DFT results

| Formula | Symmetry | Case | Theory | Remark | Result |
|---|---|---|---|---|---|
| pair of neutral Al and Cr atoms in vacuum | - | ΔE = E_pair − ΣE_atom, lowest electronic state identified | scalar-relativistic ωB97M-V | not checked against measurements | interatomic potential energy U(r) at r = 1 Å 64.65 eV; interatomic potential energy U(r) at r = 1.1 Å 40.68 eV; interatomic potential energy U(r) at r = 1.2 Å 26.29 eV; interatomic potential energy U(r) at r = 1.3 Å 17.42 eV; interatomic potential energy U(r) at r = 1.4 Å 11.69 eV; interatomic potential energy U(r) at r = 1.5 Å 7.963 eV |
| underdense amorphous InGaZnO4 of density 5.53 g/cm³ | - | O atom (bonded to 1 In and 2 Ga; 3.08 Å from the defect) at interstitial H (charge +1; as a hydroxyl; nearest metals Zn at 2.5 Å, Ga at 2.5 Å, Zn at 2.5 Å, Ga at 2.7 Å and Zn at 3.0 Å) | LAK on r2SCAN geometries | such values missed their lab check; a learned potential made the glass | ¹⁷O quadrupole coupling C_Q (eQV_zz/h) 5.09 MHz |
| bare Ru(0001) | - | RuO4 adsorbed on a full inhibitor layer of butylphosphonic acid (bound by BuPO3H2 → PC4H10O3* + ½ H2; 5.7 per nm²), less one molecule per cell,, 1.57 nm² cell, gas at 10 Pa | transition-state theory on optB88-vdW//r2SCAN+rVV10 | not checked against measurements; it binds more strongly between the inhibitors; the adsorbed precursor is ionized, so this holds only at about one per cell; the reference layer relaxed to a lower form; with estimated vibrations | common logarithm of the fraction of sites occupied by the intact molecule at equilibrium at 250 °C, disregarding reactions 0.0 |
| gaseous HfCl4(AsH3) | - | name: (arsine)tetrachlorohafnium | ωB97M-V//ωB97X-D3(BJ) | - | Hf 5d character of the excess-electron orbital in the relaxed anion 56 %; Cl 3p character of the excess-electron orbital in the relaxed anion 12 %; H 1s character of the excess-electron orbital in the relaxed anion 7 %; Hf 6s character of the excess-electron orbital in the relaxed anion 7 %; residual weight of the relaxed anion's extra-electron orbital after projecting out the occupied free-atom shells 13 %; root-mean-square (RMS) radius of the orbital occupied by the extra electron in the geometry-optimized anion 2.0 Å |
| amorphous Si3N4 with 4.3 NH2 and 4.3 NH per nm² | - | inhibitor layer of iodoethane (bound by EtI + H* → C2H5* + HI), 1.16 nm² cell, 0.9 molecules per nm² | r2SCAN+rVV10 | one patch of a glass that a learned potential made; the slab has a lower form; this layer may not form | fraction of surface area covered by the molecules' vdW spheres 0.15; largest pinhole diameter 10.5 Å; average height of each molecule's highest atom above the surface 1.8 Å |
| Ge on Sn's site beside a vacancy of S in free-standing monolayer 1T-SnS2 | - | - | r2SCAN+rVV10 + spin-orbit coupling | such values missed their lab check | E(+2/+1) - E_VBM 0.60 eV; E_CBM - E(+2/+1) 1.36 eV; vacuum-referenced (+2/+1) charge transition level -6.51 eV; E(+1/0) - E_VBM 1.02 eV; E_CBM - E(+1/0) 0.93 eV; vacuum-referenced (+1/0) charge transition level -6.09 eV |
| bare W(110) | - | reaction Hf(OtBu)4 → C16H35HfO4* + H* (by C-H scission; Hf(OtBu)4 = tetrakis(tert-butoxo)hafnium) at a full inhibitor layer of butylphosphonic acid (bound by BuPO3H2 → PC4H10O3* + ½ H2; 5.4 per nm²), 1.48 nm² cell, gas at 10 Pa | transition-state theory on optB88-vdW//r2SCAN+rVV10 | not checked against measurements; a surface atom is drawn up, over an unknown barrier; from a constrained structure, not a true saddle; with estimated vibrations | log10[k(250 °C)/s⁻¹] for the adsorbed precursor state reacting -64.9 |
| CH3N(ads) → CH2N(ads) + H(ads) on NiSi(111) with mixed Ni/Si termination | - | - | r2SCAN+rVV10//rev-vdW-DF2 | not checked against measurements | ΔrE for separately adsorbed species -0.33 eV |
| adsorbed TiNF on N/Ti-terminated TiN(100) | - | - | optB88-vdW//rev-vdW-DF2 | the same calculation in rev-vdW-DF2 missed its lab check | formation energy ΔEf with respect to solid titanium and gaseous HF, NH3 and H2 -1.89 eV |
| Cu(111) (clean surface) | - | inhibitor layer of p-toluidine (bound by toluidine → C7H8N* + ½ H2), slab cell with a surface area of 1.48 nm² | optB88-vdW//r2SCAN+rVV10 | r2SCAN+rVV10 missed its lab check on layers' densities and losses | reaction energy per newly adsorbed molecule as the surface density rises from 4 to 4.7 molecules/nm² -0.06 eV |
| amorphous mixed oxide of indium, gallium and zinc in the atomic proportions 2:2:1 | - | In atom (bonded to 5 O; to 4 O without the defect; 3.43 Å from the defect) at interstitial H (charge +1; as a hydroxyl; nearest metals Zn at 2.4 Å, Zn at 2.4 Å, In at 2.7 Å, In at 3.4 Å and Ga at 3.5 Å) | HSE06 on r2SCAN geometries | such values missed their lab check, which had only other elements; a learned potential made the glass; the sign means little, as η is near 1 | nuclear quadrupole interaction constant C_Q(¹¹⁵In) -360 MHz |
| fluorine adatom on a clean palladium (111) surface | - | coverage of 0.95 × 10¹⁴ cm⁻² | r2SCAN+rVV10 | this method missed its lab check | ΔE_ads (negative means binding) -3.33 eV; adsorption energy referenced to half a gas-phase F2 molecule -2.47 eV |
| gas-phase reaction SiH3F → SiH2 + HF | - | - | PBE0-D3(BJ) | - | ΔrH(298 K) 351.1 kJ mol⁻¹; entropy of reaction at 298 K and 1 bar 143 J/(mol K) |
| 3C-carborundum | No. 216 | silicon-site phosphorus, 3C polytype, +1 charge state, Td symmetry | r2SCAN meta-GGA | - | average distance between the defect P atom and 4 neighboring C atoms 1.823 Å; total spin moment m_spin 0 μB |
| surface reaction IrH(CO)4* + O* ⟶ IrH(CO)3* + CO2* on the Ir(111) slab | - | - | harmonic transition-state theory on r2SCAN+rVV10//rev-vdW-DF2 | the same calculation in rev-vdW-DF2 missed its lab check on barriers; only an estimate, as no saddle converged; a reactant or product has no intact minimum | lg(k_rev/s⁻¹) at 300 °C, site-normalised, unit coverages 8.0 |
| adsorbate-free Si(001)-(2×1) | - | reaction SbCl3(g) → SbCl2* + Cl* (dissociative adsorption; the two halves go to the two atoms of one dimer) at whichever two nearby dimer atoms give the lowest path (bare Si and bare Si), lateral cell area of 2.36 nm² | r2SCAN+rVV10 | - | ZPE correction to the adsorption energy of the unreacted adsorbed state 0.01 eV; zero-point vibrational energy (ZPVE) correction to the reaction energy of the product relative to the separated reactants 0.05 eV |
| amorphous In-Ga-Zn oxide (In:Ga:Zn = 2:1:3) | - | H atom (neighbours Zn at 1.59 Å (which has 3 O), Zn at 1.84 Å (4 O); nearest O at 2.75 and 2.89 Å) at an O vacancy holding one H (charge +1; as H on metal; the missing O was bonded to 1 In and 2 Zn; nearest metals Zn at 2.0 Å, Zn at 2.2 Å, In at 2.5 Å, Zn at 3.0 Å and In at 3.1 Å) | HSE06 on r2SCAN geometries | such values missed their lab check, which had only other elements; a learned potential made the glass | ²H C_Q 0.061 MHz; electric field gradient asymmetry parameter 0.42 |
| an O vacancy in amorphous Ga-Zn oxide (Ga:Zn = 2:1) | - | - | HSE06 hybrid DFT | a learned potential made the glass; not checked against measurements | σEm,LR over samples, from the deepest site, q = +2 0.27 eV |
| monoclinic HfO2 | P21/c | interstitial W, charge -3, spin 1/2, about C1 symmetry, nucleus: W with 4 O at 2.09 to 2.23 Å and 6 Hf at 2.57 to 2.75 Å, part of the defect and with the most spin | HSE06 hybrid DFT | transition-metal guests' couplings missed their lab check; this charge is never the stable one; much of the isotropic part may be the PAW potential's error; the PAW potential made test molecules' isotropic parts too large; the orbital term is left out, and may be large; the isotropic part lacks core polarization; in a test radical the isotropic part was over 25% off the all-electron value | isotropic component of the ¹⁸³W hyperfine interaction 365 MHz |
| clean (100)-oriented MgO surface | - | surface Mg atom (bonded to 5 O, and to F of the adsorbate; level with the adsorbate-free surface's top heavy atom) beside reacted F2 (split into 2 × F (on Mg)), coverage 0.71 × 10¹⁴ cm⁻² | HSE06 ΔSCF on r2SCAN+rVV10 geometries | its lab check passed, but had no case like this; other products may be lower | XPS chemical shift of Mg 2p3/2 from the substrate component 1.14 eV |
| clean Si(001)-2×1 | - | reaction Si2H6(g) → Si2H5* + H* (dissociative adsorption; Si2H5 goes to the Si atom and H to the As atom) at the two atoms of one dimer (bare Si and bare As), 2.36 nm² cell | transition-state theory on HSE06-D3(BJ)//r2SCAN+rVV10 | r2SCAN+rVV10 missed its lab check on barriers; a lower path may exist; its electronic state is in doubt | log10 of the reaction rate per free site in s⁻¹ from the gas at 1 Torr and 400 °C -0.6; log10 of the reaction rate per free site in s⁻¹ from the gas at 1 Torr and 600 °C 0.1; log10 of the reaction rate per free site in s⁻¹ from the gas at 1 Torr and 800 °C 0.5; log10 of the reaction rate per free site in s⁻¹ from the gas at 1 Torr and 1000 °C 0.9; log10 of the rate constant in s⁻¹ from the adsorbed state at 400 °C 4.1; log10 of the rate constant in s⁻¹ from the adsorbed state at 600 °C 6.0 |
| am-Al2O3 with 7.2 F per nm² of surface | - | reaction Al(HCOO)2* + F* + HCOOH(g) → Al(HCOO)3* + HF(g) at a top Al atom (originally bonded to 2 O and 2 F), A = 1.11 nm² per surface cell | HSE06-D3(BJ)//r2SCAN+rVV10 | not checked against measurements; a state may be metastable; one patch of a glass that a learned potential made; the surface is metastable, as it has a lower form | reaction energy of the ligand's uptake -0.20 eV |
| Mn substituting for Cu at the metastable form of the Σ5 (310)[001] symmetric tilt grain boundary in θ-CuAl2 | - | one solute atom per 0.91 nm² | RPBE | not checked against measurements | energy change on moving the solute from a substitutional site in bulk CuAl2 to the most stable segregation site -0.11 eV |
| the gas-phase dissociative ionization e⁻ + GeF4(OMe2) → GeF4⁺ + Me2O + 2 e⁻ | - | - | B2GP-PLYP-D3(BJ)//ωB97X-D3(BJ) | not checked against measurements | thermochemical threshold Eth(0 K) 15.40 eV |
| pair of neutral Pd and I atoms in vacuum | - | lowest-energy electronic state found | scalar-relativistic r2SCAN | - | energy spacing of the two most stable electronic configurations identified at an interatomic distance of 1.3 Å 0.22 eV; energy spacing of the two most stable electronic configurations identified at an interatomic distance of 1.4 Å 0.43 eV; energy spacing of the two most stable electronic configurations identified at an interatomic distance of 1.5 Å 0.76 eV; energy spacing of the two most stable electronic configurations identified at an interatomic distance of 1.6 Å 0.87 eV; energy spacing of the two most stable electronic configurations identified at an interatomic distance of 1.8 Å 0.70 eV; energy spacing of the two most stable electronic configurations identified at an interatomic distance of 2 Å 0.40 eV |
| pair of neutral K and Ru atoms in vacuum | - | ΔE = E_pair − ΣE_atom, lowest electronic state identified | scalar-relativistic CCSD(T) | not checked against measurements | interatomic potential energy U(r) at r = 0.3 Å 5888.1 eV; interatomic potential energy U(r) at r = 0.35 Å 4051.0 eV; interatomic potential energy U(r) at r = 0.4 Å 2808.4 eV; interatomic potential energy U(r) at r = 0.45 Å 2015.4 eV; interatomic potential energy U(r) at r = 0.5 Å 1487.2 eV; interatomic potential energy U(r) at r = 0.6 Å 858.9 eV |
| gaseous NbO2(OH) | - | name: hydroxodioxoniobium | binary-encounter-Bethe (BEB) theory on Hartree-Fock orbitals with an ωB97M-V threshold | not checked against measurements; Hartree-Fock's electronic state may differ from DFT's | total electron-impact ionization cross section at 12 eV 0.103 Å²; total electron-impact ionization cross section at 15 eV 0.654 Å²; total electron-impact ionization cross section at 20 eV 2.38 Å²; total electron-impact ionization cross section at 30 eV 4.96 Å²; total electron-impact ionization cross section at 50 eV 7.37 Å²; total electron-impact ionization cross section at 70 eV 8.26 Å² |
| GaMe3 adsorbed on fluorinated bixbyite In2O3(111), with 10.1 F per nm² | - | non-dissociative adsorption, θ = 0.56 nm⁻² | HSE06-D3//r2SCAN+rVV10 | not checked against measurements; one of several forms of this termination; at best metastable, as a reacted form is lower in r2SCAN+rVV10; a bond of the surface opens | ΔE_ads (negative means binding) -1.18 eV |
| cleavage of adsorbed SiF2I into adsorbed SiFI and one F adatom on the Si-terminated (021) face of TiSi2 in the C49 structure (lattice constants ordered a < c < b) | - | - | r2SCAN+rVV10//rev-vdW-DF2 | not checked against measurements; a pose with a barely broken bond is lower | ΔrE for separately adsorbed species -0.12 eV |
| gas-phase reaction Al(iPr-amd)Cl2 → Al(CH3CH(CH3)NC(CH3)NCHCH3)Cl2 + CH3 | - | iPr-amd: N,N'-diisopropylacetamidinate | ωB97M-V//PBE0-D3(BJ) | not checked against measurements | heat of reaction, ΔH, at 298 K 330.6 kJ mol⁻¹ |
| amorphous indium zinc oxide (2:1 In:Zn) with one O replaced by N | - | O site with Zn–O = 2.09 Å and In–O = 2.15, 2.17, 2.21 Å before defect formation | HSE06 hybrid DFT | a learned potential made the glass; not checked against measurements, and a related check on crystals missed; a single hole may be bound too weakly; one site in one model | effective correlation energy U_eff -0.38 eV |
| m-ZrO2(-111) hydroxylated with 4.5 bridging OH nm⁻² | - | bis(ethylcyclopentadienyl)ruthenium adsorbed on a full inhibitor layer of acetylacetone (enol) (bound by Hacac + OH* → C5H7O2* + H2O; 3.0 per nm²), less one molecule per cell,, slab cell with a surface area of 1.33 nm² | transition-state theory on rev-vdW-DF2//r2SCAN+rVV10 | not checked against measurements; the reference layer relaxed to a lower form; with estimated vibrations | Arrhenius Ea for molecular desorption at 250 °C 0.63 eV; log10 of the molecular desorption rate constant in s⁻¹ at 150 °C 10.7; log10 of the molecular desorption rate constant in s⁻¹ at 250 °C 12.2 |